First-principles data

Crystal; Space group; Functional; Cell volume per atom [A^3/atom]
tetragonal LiNaTeO4; I-4; SCAN0; 15.7